Computed values

CsO4PmSi (P21/m, No. 11); r2SCAN (remark: 4f levels left out); energy above the convex hull 16 meV per atom; mass per unit volume 4.90 g cm⁻³
CuO3P (Pbcm, No. 57); r2SCAN+rVV10 shifted to the HSE06 gap; index of refraction along a at a wavelength of 589 nm 1.74; refractive index along the b axis at 589 nm 1.78; refractive index along the c axis at 589 nm 1.87